Compound  Case  Functional  Remark  Result
Ni(acac)2 adsorbed on Al/Ni-terminated NiAl(110) precovered with 1.2 acac per nm²  1.64 nm² cell, acac: acetylacetonate  optB88-vdW//rev-vdW-DF2  the same calculation in rev-vdW-DF2 missed its lab check on clean surfaces  E_ads (negative if bound) -2.41 eV; ΔE_ads relative to the clean surface (positive = weaker adsorption) -0.38 eV
Zr(NEtMe)4 adsorbed on bare wurtzite ZnO(10-10)  coverage 0.54 per nm², intact  ωB97M-V//r²SCAN+rVV10  not checked against measurements  adsorption energy E_ads (negative = exothermic) -4.13 eV
O2/TiO2-terminated tetragonal SrTiO3(001) (clean)  associative (non-dissociative) adsorption at 0.83 nm⁻²  RPBE-D3//r²SCAN+rVV10  not checked against measurements; the real surface's reconstruction is left out  adsorption energy E_ads (negative = exothermic) -0.08 eV
Zr(NEtMe)4 adsorbed on hydroxylated bixbyite Y2O3(111), with 3.1 bridging OH per nm²  associative (non-dissociative) adsorption at 0.52 nm⁻²  r²SCAN+rVV10  not checked against measurements  adsorption energy E_ads (negative = exothermic) -2.27 eV
NH3* on O-precovered Ru(0001), 13.8 O nm⁻²  simulation cell of 1.02 nm² in the surface plane  RPBE//rev-vdW-DF2  the same calculation in rev-vdW-DF2 missed its lab check on clean surfaces  E_ads (negative if bound) 0.14 eV; ΔE_ads relative to the clean surface (positive = weaker adsorption) 0.79 eV
SiH3N(CH3)2 adsorbed on Si-terminated NbSi2(10-12) precovered with 6.5 Br per nm²  1.53 nm² cell  r²SCAN+rVV10//rev-vdW-DF2  the same calculation in rev-vdW-DF2 missed its lab check on clean surfaces; the surface itself rearranges  E_ads (negative if bound) -0.41 eV
Al(acac)(CH3)2 adsorbed on Al/Cu-terminated θ-CuAl2(101)  acac: acetylacetonate  r²SCAN+rVV10//rev-vdW-DF2  the same calculation in rev-vdW-DF2 missed its lab check  E_ads (negative if bound) -1.32 eV; ΔE_form (ref. Al(s), CH4(g), H2O(g), H2(g)) 4.05 eV
SiH3(NMe2) adsorbed on a free monolayer of MoSe2  associative (non-dissociative) adsorption at 0.66 nm⁻²  rev-vdW-DF2//r²SCAN+rVV10  not checked against measurements  adsorption energy E_ads (negative = exothermic) -0.42 eV
adsorbed I atom on Si-terminated tetragonal WSi2(112) in the presence of preadsorbed Cl (4.8 atoms nm⁻²)  simulation cell of 1.24 nm² in the surface plane  r²SCAN+rVV10//rev-vdW-DF2  the same calculation in rev-vdW-DF2 missed its lab check on clean surfaces; the surface itself rearranges; the layer rearranges into a higher form than its reference, and a lower one may exist  E_ads (negative if bound) -2.04 eV; ΔE_ads relative to the clean surface (positive = weaker adsorption) 0.80 eV
Ir(acac)3 adsorbed on Ir(111) precovered with 23.0 B per nm²  1.61 nm² cell, acac: acetylacetonate  rev-vdW-DF2  this method missed its lab check on clean surfaces; the layer has a lower arrangement that the search missed; the search may have missed a lower arrangement of the layer  E_ads (negative if bound) -2.00 eV
Si(OEt)4 adsorbed on bare Cu2O(111)  associative (non-dissociative) adsorption at 0.81 nm⁻²  RPBE-D3//r²SCAN+rVV10  not checked against measurements  adsorption energy E_ads (negative = exothermic) -2.23 eV
EtSH adsorbed on fluorinated α-Al2O3(0001), with 5.1 terminal F and 5.1 bridging F per nm²  coverage 0.73 per nm², intact  RPBE-D3//r²SCAN+rVV10  not checked against measurements  adsorption energy E_ads (negative = exothermic) -0.87 eV
CoCp2 adsorbed on bare AlN(10-10)  coverage 1.08 per nm², intact  r²SCAN+rVV10  not checked against measurements; partly dissociated, with a bond stretched by over 18%; at best metastable, as a reacted form is lower in r2SCAN+rVV10  adsorption energy E_ads (negative = exothermic) -1.97 eV
Ti(NMe2)4 adsorbed on bare In0.5Ga0.5As(110)  coverage 0.51 per nm², intact  RPBE-D3//r²SCAN+rVV10  the same calculation in r2SCAN+rVV10 missed its lab check; the alloy is an ordered stand-in  adsorption energy E_ads (negative = exothermic) -1.01 eV
H2O_ads on rhodium (100)  -  r²SCAN+rVV10//rev-vdW-DF2  the same calculation in rev-vdW-DF2 missed its lab check  E_ads (negative if bound) -0.65 eV
AlI3_ad on the mixed Al–Ir termination of IrAl(110) already covered by Ir adatoms at an areal density of 15.6 nm⁻²  simulation cell of 1.02 nm² in the surface plane  r²SCAN+rVV10//rev-vdW-DF2  the same calculation in rev-vdW-DF2 missed its lab check on clean surfaces; a bond is so stretched that an adsorbate may be little more than its pieces; an adsorbed state may be short-lived; it may split as it lands  E_ads (negative if bound) -4.19 eV
HCOOH adsorbate on a bare hexagonal La2O3(0001) slab  associative (non-dissociative) adsorption at 0.83 nm⁻²  rev-vdW-DF2//r²SCAN+rVV10  at best metastable, as a reacted form is lower in r2SCAN+rVV10; a bond of the surface opens  adsorption energy E_ads (negative = exothermic) -0.81 eV
NH3* on C6H6-precovered Mo(321), 1.2 C6H6 nm⁻²  simulation cell of 1.67 nm² in the surface plane  RPBE//rev-vdW-DF2  the same calculation in rev-vdW-DF2 missed its lab check on clean surfaces  E_ads (negative if bound) -0.61 eV
adsorbed I on CH3-precovered (3.8 nm⁻²) Si-terminated PtSi(011) (cell axes ordered b < a < c)  simulation cell of 1.58 nm² in the surface plane  r²SCAN+rVV10//rev-vdW-DF2  the same calculation in rev-vdW-DF2 missed its lab check on clean surfaces  E_ads (negative if bound) -2.98 eV; ΔE_ads relative to the clean surface (positive = weaker adsorption) -0.10 eV
Si(OEt)4 adsorbed on amorphous HfO2 with 6.7 F per nm²  associative (non-dissociative) adsorption at 0.84 nm⁻²  ωB97M-V//r²SCAN+rVV10  not checked against measurements; one small patch, and a learned potential made the glass; the surface is metastable, as it has a lower form  adsorption energy E_ads (negative = exothermic) -2.52 eV
Zr(NEtMe)4 adsorbed on Ge(100)-(2×1), with one OH and one H on each dimer, and every OH on the same side of the row  associative (non-dissociative) adsorption at 0.39 nm⁻²  r²SCAN+rVV10  not checked against measurements; at best metastable, as a reacted form is lower in r2SCAN+rVV10  adsorption energy E_ads (negative = exothermic) -1.31 eV
Si2H6 adsorbed on a silicon-terminated TaSi2(10-12) slab precovered with 15.7 fluorine atoms per nm²  simulation cell of 1.53 nm² in the surface plane  optB88-vdW//rev-vdW-DF2  the same calculation in rev-vdW-DF2 missed its lab check on clean surfaces; the surface itself rearranges; the layer rearranges into a lower form than its reference; it may split as it lands; the layer has a lower arrangement that the search missed; the search may have missed a lower arrangement of the layer; may include a further rebuilding of the surface  E_ads (negative if bound) -0.54 eV
Ni(CO)4 adsorbed on Ni-terminated δ-Ni2Si(100) (axes b < a < c) precovered with 3.8 Cl per nm²  simulation cell of 1.05 nm² in the surface plane  r²SCAN+rVV10//rev-vdW-DF2  the same calculation in rev-vdW-DF2 missed its lab check on clean surfaces; the layer rearranges into a higher form than its reference, and a lower one may exist; it may split as it lands  E_ads (negative if bound) -2.19 eV
CoCl2_ad on the mixed Al–Co termination of CoAl(110) already covered by Co adatoms at an areal density of 17.6 nm⁻²  simulation cell of 0.91 nm² in the surface plane  RPBE//rev-vdW-DF2  the same calculation in rev-vdW-DF2 missed its lab check on clean surfaces; may include the slab's own magnetism; it may split as it lands  E_ads (negative if bound) -2.42 eV